DFT results

Within r2SCAN, a (102) slab of scandium oxide Sc4O (space group P2/m) is found to have an adsorption energy of whole H2 in r2SCAN of -0.05 eV.
Within r2SCAN, the ordered CdTe0.25S0.75 (11-20) surface (space group R3m) is found to have an adsorption energy of whole H2 in r2SCAN of -0.06 eV.
the Zr5Sb3N (10-10) surface (space group P6_3/mcm) was studied in r2SCAN, where its adsorption energy of whole H2 in r2SCAN equals -0.24 eV.
A (100) slab of gadolinium gallium oxide Gd3GaO (space group Pnma) was studied in r2SCAN, where its adsorption energy of whole H2 in r2SCAN equals -0.14 eV.
A (0001) slab of barium zinc germanide BaZnGe (space group P6_3/mmc) was studied in r2SCAN, where its adsorption energy of whole H2 in r2SCAN equals -0.09 eV.
Within r2SCAN, the (010) surface of Hg2CdS3 (space group Cc) is found to have an adsorption energy of whole H2 in r2SCAN of -0.06 eV.
Within r2SCAN, the Ti2GeN (10-10) surface (space group P6_3/mmc) is found to have an adsorption energy of whole H2 in r2SCAN of -0.22 eV.
The (331) surface of Ca2Ga3 (space group Fdd2) was studied in r2SCAN, where its adsorption energy of whole H2 in r2SCAN equals -0.11 eV.
Within r2SCAN, the (11-1) surface of HfSnO4 (space group P2/c) is found to have an adsorption energy of whole H2 in r2SCAN of -0.21 eV.
Within r2SCAN, the chalcopyrite LiInSe2 (110) surface (space group I-42d) is found to have an adsorption energy of whole H2 in r2SCAN of -0.09 eV.
Within r2SCAN, the Ag2HgSnSe3S (010) surface (space group Cm) is found to have an adsorption energy of whole H2 in r2SCAN of -0.06 eV.
Within r2SCAN, a (131) slab of magnesium hafnium nitride MgHf5N6 (space group C2/m) is found to have an adsorption energy of whole H2 in r2SCAN of -0.13 eV.
the Ce3O2Se3 (001) surface (space group I4/mmm) was studied in r2SCAN, where its adsorption energy of whole H2 in r2SCAN equals -0.07 eV.
The (100) surface of BaIn6Sn (space group P4/mmm) was studied in r2SCAN, where its adsorption energy of whole H2 in r2SCAN equals -0.08 eV.
The (0001) surface of Zr4Al2S (space group R-3m) was studied in r2SCAN, where its adsorption energy of whole H2 in r2SCAN equals -0.15 eV.
Within r2SCAN, the double perovskite Ba2MnWO6 (111) surface is found to have an adsorption energy of whole H2 in r2SCAN of -0.08 eV.
Within r2SCAN, the (11-22) surface of SrGeTeO6 (space group P312) is found to have an adsorption energy of whole H2 in r2SCAN of -0.11 eV.
Within r2SCAN, the In5P3Te3 (100) surface (space group Pmm2) is found to have an adsorption energy of whole H2 in r2SCAN of -0.07 eV.
Within r2SCAN, the (10-10) surface of Ti2InN (space group P63/mmc) is found to have an adsorption energy of whole H2 in r2SCAN of -0.26 eV.
Within r2SCAN, the (110) surface of Ba2YTaO6 (space group I4/m) is found to have an adsorption energy of whole H2 in r2SCAN of -0.14 eV.
A (21-31) slab of lutetium aluminum oxide Lu3AlO6 (space group R-3) was studied in r2SCAN, where its adsorption energy of whole H2 in r2SCAN equals -0.24 eV.
the Ag2ZnSiTe4 (110) surface (space group I-42m) was studied in r2SCAN, where its adsorption energy of whole H2 in r2SCAN equals -0.07 eV.
The (100) surface of ZnBeSi2N4 (space group I-4) was studied in r2SCAN, where its adsorption energy of whole H2 in r2SCAN equals -0.14 eV.
The (114) surface of AgIn3P2Te2 (space group P-4m2) was studied in r2SCAN, where its adsorption energy of whole H2 in r2SCAN equals -0.06 eV.